Calculated properties

r²SCAN predicts that the BaRh₂Si₉(010) surface (C2/c) (a half layer of Si termination above Ba, from the bulk band edges) has an electron affinity of 4.35 eV.

HSE06 predicts that the SrCu₂(BO₃)₂(101) surface (I4/mcm) (O termination above Cu, from the bulk band edges) has an electron affinity of 2.44 eV.